According to r²SCAN+rVV10, GaPtSr2 in R3m has a CIE L* of 76, an a* coordinate in CIELAB color space of 6, a CIE 1976 b* coordinate of 0.00 and a chroma C* of 6.
At the DFT-r2SCAN level, NaSi17 in Fd-3m shows a CIE L* of 65, an a* coordinate in CIELAB color space of -1, a CIE 1976 b* coordinate of -7 and a chroma C* of 7.
At the DFT-r2SCAN level, Ca3Cu4Zn2 in C2/m shows a CIE L* of 88, an a* coordinate in CIELAB color space of -5, a CIE 1976 b* coordinate of 7 and a chroma C* of 9.